DFT results

* the gas-phase dissociative ionization e⁻ + BMe2(NEtMe) → BMe2 + NEtMe⁺ (rearranged) + 2 e⁻: r2SCAN-D4//ωB97X-D3(BJ) (remark: not checked against measurements) thermochemical threshold energy at 0 K 10.21 eV
* gas-phase negative ion formation via e⁻ + CFClBr → CFBr⁻ + Cl: PBE0-D3(BJ)//ωB97X-D3(BJ) (remark: not checked against measurements) thermochemical threshold energy at 0 K 1.44 eV
* the gas-phase dissociative ionization e⁻ + [ZnCl2]2 → ZnCl2⁺ + ZnCl2 + 2 e⁻: r2SCAN-D4//ωB97X-D3(BJ) (remark: not checked against measurements) thermochemical threshold energy at 0 K 12.20 eV
* electron-impact cracking of SnHF gas to SnF⁺ + H + 2e⁻: ωB97M-V//ωB97X-D3(BJ) (remark: not checked against measurements) thermochemical threshold energy at 0 K 9.77 eV
* reaction IrBr(CO)(g) + e⁻ → Ir(CO)⁺(g) + Br⁻(g) + e⁻: CCSD(T)//ωB97X-D3(BJ) (remark: not checked against measurements) thermochemical threshold energy at 0 K 8.18 eV
* gas-phase dissociative ionization e⁻ + TiCl(OEt) → Ti(OEt)⁺ + Cl + 2 e⁻: ωB97M-V//ωB97X-D3(BJ) (remark: not checked against measurements) thermochemical threshold energy at 0 K 11.26 eV
* gas-phase dissociative ionization e⁻ + IrH(chd) → Ir(chd)⁺ + H + 2 e⁻, chd: 1,3-cyclohexadiene: r2SCAN-D4//ωB97X-D3(BJ) (remark: not checked against measurements) thermochemical threshold energy at 0 K 9.89 eV
* the gas-phase dissociative electron attachment e⁻ + SiH(NHtBu)2 → SiH(NHtBu) + NHtBu⁻: B2GP-PLYP-D3(BJ)//ωB97X-D3(BJ) (remark: not checked against measurements) thermochemical threshold energy at 0 K 1.78 eV
* the gas-phase dissociative electron attachment e⁻ + RuO2(OH)2 → RuO2(OH)⁻ + OH: r2SCAN-D4//ωB97X-D3(BJ) (remark: not checked against measurements) thermochemical threshold energy at 0 K 0.49 eV
* gas-phase dissociative ionization e⁻ + Si(NEt2)(OMe)3 → Si(OMe)3⁺ + NEt2 + 2 e⁻: PBE0-D3(BJ)//ωB97X-D3(BJ) (remark: not checked against measurements) thermochemical threshold energy at 0 K 10.29 eV
* reaction HfF(OH)₂(g) + e⁻ → Hf(OH)₂⁺(g) + F⁻(g) + e⁻: PBE0-D3(BJ)//ωB97X-D3(BJ) (remark: not checked against measurements) thermochemical threshold energy at 0 K 9.87 eV
* electron-impact fragmentation of Sb(NH₂)₃ gas into the positive ion Sb(NH₂)₂⁺ and the negative ion NH₂⁻: B2GP-PLYP-D3(BJ)//ωB97X-D3(BJ) (remark: not checked against measurements) thermochemical threshold energy at 0 K 8.62 eV
* the gas-phase dissociative ionization e⁻ + NClBr2 → NBr2 + Cl⁺ + 2 e⁻: B2GP-PLYP-D3(BJ)//ωB97X-D3(BJ) (remark: not checked against measurements) thermochemical threshold energy at 0 K 14.44 eV
* gas-phase ion-pair formation e⁻ + GeH3Et → GeH3⁻ + C2H5⁺ + e⁻: CCSD(T)//ωB97X-D3(BJ) (remark: not checked against measurements) thermochemical threshold energy at 0 K 9.67 eV
* gas-phase dissociative ionization e⁻ + pyrrolidine → C4H8N⁺ (SMILES [CH]1CCCN1) + H + 2 e⁻: B2GP-PLYP-D3(BJ)//ωB97X-D3(BJ) (remark: this method's mean absolute error is over its lab check's limit) thermochemical threshold energy at 0 K 8.95 eV
* the gas-phase dissociative electron attachment e⁻ + RhCp → Rh + Cp⁻: B2GP-PLYP-D3(BJ)//ωB97X-D3(BJ) (remark: not checked against measurements; a ground state's spin is unsure; an atom's spin-orbit lowering may be too small) thermochemical threshold energy at 0 K 1.40 eV
* gas-phase ion-pair formation e⁻ + HfCp2 → HfCp⁺ + Cp⁻ + e⁻: ωB97M-V//ωB97X-D3(BJ) (remark: not checked against measurements; a ground state's spin is unsure; spin-contaminated) thermochemical threshold energy at 0 K 8.70 eV
* gas-phase dissociative electron attachment e⁻ + ZrCl4(OMe2) → ZrCl3(OMe2) + Cl⁻: PBE0-D3(BJ)//ωB97X-D3(BJ) (remark: not checked against measurements) thermochemical threshold energy at 0 K 1.15 eV
* gas-phase dissociative ionization e⁻ + MoCp(allyl)(CO) → MoCp(CO) + allyl⁺ + 2 e⁻: ωB97M-V//ωB97X-D3(BJ) (remark: not checked against measurements; a ground state's spin is unsure) thermochemical threshold energy at 0 K 11.43 eV
* the gas-phase dissociative electron attachment e⁻ + InMe(AsH3) → InMe⁻ + AsH3: ωB97M-V//ωB97X-D3(BJ) (remark: not checked against measurements) thermochemical threshold energy at 0 K 0.00 eV
* CuCl⁻ + OH channel of dissociative attachment to CuCl(OH) in the gas phase: PBE0-D3(BJ)//ωB97X-D3(BJ) (remark: not checked against measurements; the double hybrid and the other functionals disagree) thermochemical threshold energy at 0 K 1.20 eV
* gas-phase dissociative electron attachment e⁻ + MeNH2 → CH3⁻ + NH2, parent molecule: methylamine: B2GP-PLYP-D3(BJ)//ωB97X-D3(BJ) (remark: not checked against measurements) thermochemical threshold energy at 0 K 3.51 eV
* gas-phase EI fragmentation of Cu(allyl) giving [allyl]⁺ + Cu + 2e⁻: r2SCAN-D4//ωB97X-D3(BJ) (remark: not checked against measurements) thermochemical threshold energy at 0 K 10.10 eV
* gas-phase dissociative ionization e⁻ + SiMe(OMe)2 → Si(OMe)2⁺ + CH3 + 2 e⁻: ωB97M-V//ωB97X-D3(BJ) (remark: not checked against measurements) thermochemical threshold energy at 0 K 10.15 eV